Simulation summary

crystal & symmetry & method & result \\
\hline
trigonal Ac₂O₆Ra₃ & P-3m1, no. 164 & r2SCAN & net magnetic moment μ 0.00 μB/atom \\
hexagonal Ba₂MoO₆Ta & P-6m2, no. 187 & r2SCAN & ρ 7.33 g/cc; formation energy with respect to competing phases 70 meV/atom; cohesive energy per atom 6.39 eV atom⁻¹ \\
Np2Ir3In & P63/mmc & r2SCAN & ΔEf -0.63 eV atom⁻¹ \\
BaIrZn4 & Cmcm & r2SCAN & net magnetic moment μ 0.00 μB/atom \\